First-principles data

[GGA-PBEsol] Ba2InAlO5 (space group Imma): Debye temperature from elastic constants = 411.4 K
[SevenNet-0 (machine-learned potential)] Au2AsPO8 (space group C2): volume = 15.8 Å3/atom
[HISS] Ta2PtCu3 (space group R-3m): volume = 14.2 Å3/atom
[PET-MAD-S 1.6 (machine-learned potential)] Tl2NaIrF6 (space group Fm-3m): bulk modulus K = 50 GPa
[GGA-PBEsol] Be2Zn3Se4Te (space group R3m), under biaxial strain of -2% in the (11-20) plane: calculated direct band gap = 1.556 eV
[DFT-LDA] Hf2MoAl3 (space group R-3m): mean density of states in a window of roughly ±0.2 eV centred on E_F = 0.694 states/eV per atom
[GGA-PBEsol] Ni4Cu3 (space group R3), same cell size and shape as Pt4Cu3: mean density of states in a window of roughly ±0.2 eV centred on E_F = 1.381 states/eV per atom, DOS spin polarization near E_F = -65.76 %, largest on-site spin moment = 0.526 μB
[r²SCAN+D3(BJ)-ATM] KRb3Br2Cl2F4 (space group Amm2) (remark: doubtful: it includes the strain energy of another functional's geometry): E_form = -2.07 eV/atom
[HSE] BaLaZn2Si2 (space group P-3m1): bulk modulus K = 60 GPa
[r²SCAN] Sr2Cu2CdO2Se2 (space group I4/mmm): E_form = -1.48 eV/atom
[r²SCAN] BaAu2SiTe3Se (space group P1), -1.6% uniaxial strain parallel to [100]: calculated direct band gap = 0.768 eV
[r²SCAN] Ti3Si4C7 (space group R3m), under biaxial strain of +1% in the (10-10) plane: ε_s = 17.3